According to GGA-PBE, Cd₃F₂Br₂Cl₂ (Fmmm, orthorhombic) (uniaxially strained by -1% along [001]) has an average volume per atom of 29.8 A^3/atom. At the GGA-PBE level, CoPt₃GeSi₃ (Pm, monoclinic) (at a pressure of 4 GPa) shows an average volume per atom of 14.4 A^3/atom.